First-principles data

According to PET-OMat-S (machine-learned potential), the Ga4 Mg2 Y1 (001) surface (C2/c) (14.4 Å slab) has a surface formation energy of 0.80 J/m². According to r2SCAN, the C4 Cr1 Hf2 Ti1 (010) surface (C2/m) (6.3 Å slab) (remark: doubtful) has a surface formation energy of 3.23 J/m². At the PBEsol+D3(BJ) level, Cs2KLi3Se3O12 (Imm2) (remark: doubtful: it includes the strain energy of another functional's geometry) shows an E_mix (ref. CsLiSeO₄ and KLiSeO₄, both F4̄3m) of -0.602 meV atom⁻¹. According to optB88-vdW, the (110) surface of Cs2AgIrCl6 (Fm-3m) (7.1 Å film) has an ionisation energy of 5.50 eV. At the r2SCAN level, Ag4 Nb1 Pd10 Ta1 (Cmmm) shows a formation enthalpy of -0.30 eV per atom. At the LDA level, a neutral Zn-site vacancy in As4 Cd1 Sn2 Zn1 (I4̄) (40-atom host supercell, chemical potentials taken from the elemental phases) (remark: doubtful: it includes the strain energy of another functional's geometry) shows a defect formation energy of 2.18 eV. According to PET-MAD-S 1.6 (machine-learned potential), Au1 In4 Sb1 (R3̄m) has a bulk modulus B0 of 49 GPa. At the LDA level, a Hf-for-In substitution in Cu1 In1 Mg2 Se4 (Cm) (on 1 of 6 sublattice sites) (remark: doubtful: it includes the strain energy of another functional's geometry) shows a substitution energy of -0.47 eV.